First-principles data

PBEsol gives hexagonal HfNbCSn (P6_3mc) a lowest optical phonon at the zone centre (negative if imaginary) of 61.37 cm⁻¹. PBEsol gives P substituting for Ti in tetragonal PbTiO3 (P4mm) (1 in 8) (remark: doubtful) a substitution energy of 4.89 eV.